Within r²SCAN+rVV10, the reaction SiH4 → SiH3* + H* on amorphous SiO2 dried to 1.4 free OH per nm², with strained Si atoms exposed (surface cell area 1.45 nm²) (remark: not checked against measurements; one patch of a glass that a learned potential made; the slab has a lower form) is found to have a reaction energy (from the separated reactants to the adsorbed products) of -1.47 eV.
Within CCSD(T) with measured sublimation enthalpies, the reaction 4/3 AlH3(N(CH3)3)(g) + 2 MoOCl3(g) → Mo(s) + MoO2Cl2(g) + 4/3 AlCl3(g) + 4/3 N(CH3)3(g) + 2 H2(g) is found to have a reaction enthalpy at 298 K of -4.76 eV.
Within rev-vdW-DF2//r²SCAN+rVV10, the reaction O-[C3H9Si]* + MoCl5 → O-MoCl4* + [C3H9Si]Cl at a full inhibitor layer of (dimethylamino)trimethylsilane (bound by SiMe3(NMe2) + H* → SiC3H9* + C2H7N; 3.0 per nm²), less one molecule per cell, on hydroxylated m-ZrO2(-111) slab carrying 4.5 bridging OH per nm² (surface cell area 1.33 nm²) (remark: not checked against measurements; an unconfirmed saddle; other bonds change too) is found to have a transition-state energy (relative to the separated reactants) of -0.53 eV and an activation barrier (from the adsorbed state) of 1.15 eV.
Within r²SCAN+rVV10//rev-vdW-DF2, cyclo[C(CH(CH2)2)CHCC(CH3)(O)CHCH]_ad → cyclo[C(CH(CH2)2)CCHC(CH3)(O)CCH]_ad + H_ad on the (10-15) surface of Ru (remark: the same calculation in rev-vdW-DF2 missed its lab check) is found to have an activation barrier from the adsorbed reactant of 0.83 eV.
A Ga atom (neighbours O at 1.80, 1.81 and 1.91 Å; nearest metal Zn at 2.76 Å; 1.65 Å from the defect) with the most spin in its sphere at an O vacancy (charge +1; the missing O was bonded to 1 Ga and 2 Zn; nearest metals Ga at 1.6 Å, Zn at 1.9 Å, Ga at 3.0 Å, Zn at 3.2 Å and Ga at 3.7 Å) in low-density amorphous structure of InGaZnO4 at 5.53 grams per cubic centimetre was studied in LAK on r²SCAN geometries (remark: a learned potential made the glass; this form is never the stable one in HSE06), where its net s spin on the atom (in its PAW sphere) equals 0.067 electrons, its net p spin on the atom (in its PAW sphere) equals 0.089 electrons and its net d spin on the atom (in its PAW sphere) equals 0.010 electrons.
atomic Si adsorbed on Si-terminated TiSi(210) (axes b < c < a) was studied in RPBE//rev-vdW-DF2 (remark: the same calculation in rev-vdW-DF2 missed its lab check), where its formation energy (against SiH4(g) and H2(g)) equals 0.26 eV.
A Li_i center in diamond cubic elemental silicon (#227) (dopant-favourable growth limit, μ_Li − μ_Li(elemental) = -0.42 eV) was studied in r²SCAN with HSE06 band edges + a hydrogenic model with r²SCAN's band mass (remark: a lower state may be missing; not checked against measurements), where its formation energy with Fermi level at valence band top (charge 0) equals 0.91 eV.
Within r²SCAN+rVV10, the reaction O-H* + HfCp(NMe2)3 → O-Hf(C5H5)(NMe2)2* + HNMe2 (HfCp(NMe2)3 = (cyclopentadienyl)tris(dimethylamido)hafnium) at a full inhibitor layer of bis(dimethylamino)dimethylsilane (bound by SiMe2(NMe2)2 + H* → SiC4H12N* + C2H7N; 1.7 per nm²), less one molecule per cell, on amorphous HfO2 with 6.7 OH per nm² (1.19 nm² cell) (remark: not checked against measurements; one patch of a glass that a learned potential made) is found to have a reaction energy (from the separated reactants to the adsorbed products) of -1.51 eV and a reaction energy (from the separated reactants to the separated products) of -1.15 eV.
Ti(HCl)(NH2)CpCl2 adsorbed on N/Ti-terminated TiN(100) was studied in optB88-vdW//rev-vdW-DF2 (remark: the same calculation in rev-vdW-DF2 missed its lab check; some starts fell apart, so it may be short-lived), where its formation energy (against Ti(s), CH4(g), HCl(g), NH3(g) and H2(g)) equals -1.03 eV.
Within optB88-vdW//PBE0-D3(BJ), the gas-phase reaction Al(N(CH3)2)2Br → Al(N(CH3)2)2 + Br (remark: not checked against measurements) is found to have a reaction enthalpy at 298 K of 417.3 kJ/mol.
Within ωB97M-V//ωB97X-D3(BJ), the gas-phase dissociation SiH3(Me-amd)⁺ (rearranged) → SiH3⁺ + Me-amd (Me-amd: N,N'-dimethylacetamidinato) (remark: not checked against measurements) is found to have a dissociation energy at 0 K of 4.65 eV.
Within rev-vdW-DF2, the surface reaction SiCl2CH3(a) → CH3(a) + SiCl2(a) on Si-terminated MnP-structured RhSi(011) (axes b < a < c) is found to have a C-Si distance in the transition state (breaking bond) of 2.17 Å, a magnitude of the transition state's imaginary frequency (rigid slab) of 176 cm-1, a net Bader charge on the adsorbate in the transition state of -0.16 e and a zero-point correction to the forward barrier of -0.03 eV.
Within HISS, an O vacancy in amorphous In-Ga oxide (In:Ga = 1:2) (remark: a learned potential made the glass; not checked against measurements) is found to have a standard deviation over samples of the long-range migration barrier from the deepest site (charge +2) of 0.43 eV.
an isolated neutral Nb–Mo atom pair (head-on approach along the lowest potential curve found, at the stated c.m. energy) was studied in scalar-relativistic LDA (remark: not checked against measurements), where its distance of closest approach (at 1 eV) equals 1.550 Å, its distance of closest approach (at 3 eV) equals 1.519 Å, its distance of closest approach (at 10 eV) equals 1.437 Å, its distance of closest approach (at 30 eV) equals 1.305 Å, its distance of closest approach (at 100 eV) equals 1.103 Å and its distance of closest approach (at 300 eV) equals 0.899 Å.
A Ga atom (neighbours O at 1.85, 1.88, 1.92 and 2.02 Å; H at 1.85 Å; nearest metal Zn at 2.86 Å; 1.85 Å from the defect) at an O vacancy holding one H (charge 0; as H on metal; the missing O was bonded to 1 In, 1 Ga and 2 Zn; nearest metals Zn at 1.7 Å, Zn at 1.9 Å, Ga at 2.2 Å, In at 2.3 Å and Zn at 2.8 Å) in amorphous In-Ga-Zn-O (In:Ga:Zn = 1:3:6) was studied in LAK on r²SCAN geometries (remark: a learned potential made the glass; it may ionize in a larger cell; this form is never the stable one in HSE06), where its net s spin on the atom (in its PAW sphere) equals 0.011 electrons, its net p spin on the atom (in its PAW sphere) equals 0.019 electrons and its net d spin on the atom (in its PAW sphere) equals 0.005 electrons.
gaseous W(C6H6)(CO)3 (name: (benzene)tricarbonyltungsten) was studied in binary-encounter-Bethe (BEB) theory on Hartree-Fock orbitals with an ωB97M-V threshold (remark: not checked against measurements; Hartree-Fock's electronic state may differ from DFT's), where its electron-impact ionization rate coefficient (Maxwellian electrons, kT = 2 eV) equals 2e-15 m³/s, its electron-impact ionization rate coefficient (Maxwellian electrons, kT = 3 eV) equals 9.7e-15 m³/s, its electron-impact ionization rate coefficient (Maxwellian electrons, kT = 5 eV) equals 4.4e-14 m³/s and its electron-impact ionization rate coefficient (Maxwellian electrons, kT = 10 eV) equals 1.9e-13 m³/s.
Within harmonic transition-state theory on RPBE//rev-vdW-DF2, the reaction Al(CH3CH(CH2)CH3)2(N(CH3)2)* → Al(CH3CH(CH2)CH3)(N(CH3)2)* + CH3CH(CH2)CH3* on Al-terminated γ-TiAl(110) is found to have a log10 of the forward rate constant in s⁻¹ (200 °C) of 11.3, a log10 of the forward rate constant in s⁻¹ (300 °C) of 11.5, a log10 of the forward rate constant in s⁻¹ (400 °C) of 11.7, a log10 of the backward rate constant in s⁻¹ (300 °C, per site at unit coverages) of 5.1 and a log10 of the reaction probability per collision from the gas (300 °C) of -6.8.
Within a collision-limit estimate on ωB97M(2)//PBE0-D3(BJ), the gas-phase reaction GaH3(OMe2) → GaH3 + Me2O (remark: not checked against measurements) is found to have a log10 of an upper bound on the high-pressure rate constant in s⁻¹ (200 °C) of 9.3, a log10 of an upper bound on the high-pressure rate constant in s⁻¹ (300 °C) of 10.5 and a log10 of an upper bound on the high-pressure rate constant in s⁻¹ (400 °C) of 11.4.
Sc(cyclo[CCHCHCHCH]) adsorbed on Al/Sc-terminated Al3Sc(111) precovered with 10.3 N per nm² (supercell area of 1.16 nm²) was studied in rev-vdW-DF2 (remark: the surface itself rearranges; the layer rearranges into a higher form than its reference, and a lower one may exist; may include a further rebuilding of the surface), where its work function change on adsorption equals -0.88 eV and its highest harmonic wavenumber of the adsorbate equals 3123 cm-1.
Within ωB97M-V//ωB97X-D3(BJ), the gas-phase dissociation IrCp(N2) → IrCp + N2 (remark: not checked against measurements) is found to have a bond dissociation energy at 0 K of 1.37 eV.
Within r²SCAN+rVV10, a Br atom (in Br2Sn; bonded to Sn, and to 3 Cu of the surface; one of 2 alike) of reacted SnBr4 (split into Br2Sn (on Cu) and 2 × Br (on Cu)) on adsorbate-free Cu (111) facet (surface concentration Γ = 1.14 nm⁻²) (remark: other products may be lower) is found to have a bond length Br-Sn of 2.91 Å, a shortest bond length Br-Cu (to the surface) of 2.62 Å, a longest bond length Br-Cu (to the surface) of 2.67 Å and a height above the adsorbate-free surface's top heavy atom of 2.2 Å.
Within r²SCAN ΔSCF, a Ga_Mg center in magnesium monoxide (#225) (charge -1, atom: Mg with 6 O at 1.95 to 2.12 Å, 4.3 Å from the defect) (remark: such values missed their lab check, which had only other elements; the frozen core may make Mg's shifts 10 to 20% too large) is found to have a core-level Mg 2p binding-energy shift (relative to the perfect crystal) of -0.75 eV, an initial-state part of the Mg 2p shift (relative to the perfect crystal) of -0.63 eV and a final-state (screening) part of the Mg 2p shift (relative to the perfect crystal) of -0.12 eV.
an isolated neutral B–Se atom pair (for the lowest-energy unrestricted determinant found) was studied in scalar-relativistic r²SCAN, where its net number of unpaired spins (0.1 Å apart) equals 1, its net number of unpaired spins (0.125 Å apart) equals 1, its net number of unpaired spins (0.15 Å apart) equals 1, its net number of unpaired spins (0.2 Å apart) equals 1, its net number of unpaired spins (0.25 Å apart) equals 1 and its net number of unpaired spins (0.3 Å apart) equals 1.
A vanadium substitutional on C in 4H-carborundum (polytype 4H, cubic-like (k) C position, uncharged, 3 unpaired e⁻, V displaced on relaxation to an interstitial-like position next to the vacated site, 1E20 defects/cm3) was studied in HSE06 (partly with r²SCAN force constants) + T-matrix and Boltzmann transport (remark: the same calculation in r2SCAN missed its lab check; leaves out scattering by the defect's spin or reorientation; from a small supercell, whose images affect the defect strongly), where its mean phonon-defect scattering rate from the mass change alone (2 THz) equals 0.15 ns⁻¹, its mean phonon-defect scattering rate from the mass change alone (3 THz) equals 0.87 ns⁻¹, its mean phonon-defect scattering rate from the mass change alone (4 THz) equals 3.5 ns⁻¹, its mean phonon-defect scattering rate from the mass change alone (6 THz) equals 41 ns⁻¹, its mean phonon-defect scattering rate from the mass change alone (8 THz) equals 110 ns⁻¹ and its mean phonon-defect scattering rate from the mass change alone (12 THz) equals 44 ns⁻¹.